Formula	Symmetry	System	Method	Result
Ca3Fe7Si6O24	C2	-	r2SCAN+U	ρ_calc 4.17 g/cm³; energy above the convex hull of competing phases 25 meV/atom
rubidium zirconium fluoride (RbZrF5)	P-1	-	PBE0	electronic contribution to the dielectric constant 2.28; minimum optical phonon frequency at q = 0 36 cm⁻¹; highest Γ-point phonon frequency including LO–TO splitting 626 cm⁻¹
BiCu2BS4(10-12) surface	P3_121	-	r²SCAN	ionization potential 5.47 eV
Sr4As2O	I4/mmm	(103) surface	r2SCAN+rVV10	surface energy per unit area 0.86 J m⁻²
KBiF4	Pnma	-	r²SCAN	cell volume per atom 15.0 Å^3/atom
CuMg5O6	P4/mmm	-	r2SCAN+U	ρ_calc 4.17 g/cm³; energy above the convex hull of competing phases 36 meV/atom; N(EF) 0.05 per eV per atom
strontium lanthanum titanium nitride (Sr3LaTi4N8)	P2_1/m	-	r²SCAN	cell volume per atom 14.3 Å^3/atom
magnesium cadmium chloride (Mg2CdCl6)	C2/m	-	HSE06+D3	cell volume per atom 22.5 Å^3/atom
Li5Ni4GaTi2O12	C2	-	HSE	computed direct band gap 4.23 eV
hafnium niobium carbide (HfNb3C4)	P-3m1	-	GGA-PBEsol	bulk elastic modulus 301 GPa
BaInGaS4	I-4	-	HSE	E_f -1.25 eV/atom
cesium lead phosphide (CsPbP)	P6_3mc	-	r2SCAN+rVV10	cell volume per atom 35.0 Å^3/atom
ZnIn2Ga2As4Te	Cm	(010) surface	r2SCAN+rVV10	ionization potential 5.14 eV
WCoB	Pnma	(112) surface, no spin	r²SCAN	E_vac − EF 4.89 eV
Si3H4	P21/m	-	r²SCAN	cell volume per atom 16.1 Å^3/atom
pyrochlore Pr2Pt2O7	-	-	r2SCAN+rVV10	bulk elastic modulus 204 GPa
ordered Cd0.5Zn0.5O(010) surface	Pmc2_1	-	r²SCAN	surface energy per unit area 0.91 J m⁻²
hafnium tin oxide (Hf2SnO6)	Pbcn	-	r²SCAN	cell volume per atom 12.1 Å^3/atom
NaCuMgTiO4	P2_1/m	-	r2SCAN+U	ρ_calc 4.22 g/cm³; energy above the convex hull of competing phases 13 meV/atom
molybdenum osmium nitride (Mo2Os2N)	P6_3/mmc	-	vdW-DF-cx	computed E_gap 0.00 eV
ordered CaMg0.5Hg0.5S2	P-3m1	-	r²SCAN	cell volume per atom 23.9 Å^3/atom
Ti4NbO5	C2/m	-	r²SCAN	E_f -2.64 eV/atom
Sn3SeS2	Pnma	temperature: 300	derived from AMSET without the carriers' screening of phonons (r2SCAN's bands fitted to HSE06's, with spin-orbit coupling), and from the phonons' Boltzmann equation (r2SCAN+rVV10)	ZT_max (n-type, T = 900 K, κph scaled from 300 K) 1.26
hafnium manganese boride (HfMnB4)	Cmmm	(010) face	r²SCAN	surface energy per unit area 2.92 J m⁻²
KAu5Ga8	P-3m1	-	r²SCAN	ħω_p (minimum over directions) 0.68 eV; largest principal plasma frequency 5.95 eV; root mean square Fermi velocity 8.84 10⁵ m/s; ρλ 19.4 10⁻¹⁶ Ω m²; best-axis ρλ product 13.0 10⁻¹⁶ Ω m²; ρλ figure of merit along the least favorable axis 882.3 10⁻¹⁶ Ω m²
MgIn2SnP4	I-42m	-	r2SCAN+rVV10	computed E_gap 1.46 eV
ZrNiGe half-Heusler	-	-	r²SCAN	net spin moment 0.00 μB per atom
Ba3AuSn22	R3m	-	r²SCAN	ρ_calc 5.83 g/cm³; cohesive energy (E_coh) 3.31 eV/atom; N(EF) 0.392 per eV per atom
ordered Hf0.75Zr0.25O2	P1	-	r²SCAN	E_f -3.79 eV/atom
Ba4ZnGa12Sn4P6	I-43m	-	r²SCAN	cell volume per atom 23.8 Å^3/atom
strontium cadmium tin oxide (SrCdSn2O6)	P-1	-	HSE	net spin moment 0.00 μB per atom
SrHfV2O8	P-1	temperature: 300	Boltzmann equation in r2SCAN+U	isotropically averaged lattice contribution to the thermal conductivity at 300 K (DFT+U, r2SCAN functional) 2.57 W/m-K; minimum over directions of the lattice thermal conductivity κl at 300 K from Boltzmann transport using r2SCAN with a Hubbard U correction 1.76 W/m-K; κ_lat anisotropy ratio (max/min) at 300 K from BTE calculations using r2SCAN with a Hubbard U correction 1.78; mean phonon Γ/ω (r2SCAN+U, 300 K) 2.5 %; proportion of κ_lat due to intermode phonon tunnelling at 300 K (Boltzmann transport, r²SCAN+U) 23.22 %